Q: What does r2SCAN meta-GGA give for Sn3Rh2 [P63/mmc]?
A: The Rh 4d electron count per atom (filled states) is 8.5, the band center ε_4d − EF of occupied Rh states is -2.43 eV, the Sn 5s electron count per atom (filled states) is 1.4, the band center ε_5s − EF of occupied Sn states is -7.52 eV, the Sn 5p electron count per atom (filled states) is 2.4 and the band center ε_5p − EF of occupied Sn states is -3.36 eV.

Q: What does r²SCAN+rVV10 give for RbNaMoS4 [P21/m]?
A: The Rb 4p electron count per atom (filled states) is 6.0, the band center ε_4p − E_VBM of occupied Rb states is -9.88 eV, the Mo 4d electron count per atom (filled states) is 4.9, the S 3p electron count per atom (filled states) is 4.6 and the band center ε_3p − E_VBM of occupied S states is -1.77 eV.

Task: estimate the r2SCAN meta-GGA result for Na2SnGe2O6(OH)2 [P-1].
Answer: Sn 5s electron count per atom (filled states) 0.6, band center ε_5s − E_VBM of occupied Sn states -6.32 eV, Sn 5p electron count per atom (filled states) 0.9, band center ε_5p − E_VBM of occupied Sn states -3.76 eV, Ge 4s electron count per atom (filled states) 0.6 and band center ε_4s − E_VBM of occupied Ge states -7.18 eV

Q: What does r²SCAN+U give for TlCoF5 [C2/c]?
A: The F 2p electron count per atom (filled states) is 5.6 and the band center ε_2p − E_VBM of occupied F states is -3.69 eV.

Q: What does r²SCAN+U give for Pb5Ti5O14 [P1]?
A: The Pb 6s electron count per atom (filled states) is 1.8, the band center ε_6s − E_VBM of occupied Pb states is -7.34 eV, the Pb 6p electron count per atom (filled states) is 1.0, the band center ε_6p − E_VBM of occupied Pb states is -4.55 eV, the Ti 3d electron count per atom (filled states) is 2.0 and the band center ε_3d − E_VBM of occupied Ti states is -5.06 eV.

Task: estimate the r2SCAN meta-GGA result for BaRhP2O8 [C2/m].
Answer: O 2p electron count per atom (filled states) 5.0 and band center ε_2p − EF of occupied O states -3.82 eV

Task: estimate the r²SCAN+rVV10 result for Sb2F13 [P-1].
Answer: Sb 5s electron count per atom (filled states) 0.6, band center ε_5s − EF of occupied Sb states -6.78 eV, Sb 5p electron count per atom (filled states) 0.8, band center ε_5p − EF of occupied Sb states -3.49 eV, F 2p electron count per atom (filled states) 5.4 and band center ε_2p − EF of occupied F states -1.65 eV

Task: estimate the r2SCAN meta-GGA result for CrPd12Bi3 [P4/mmm].
Answer: Bi 6p electron count per atom (filled states) 2.9 and band center ε_6p − EF of occupied Bi states -4.70 eV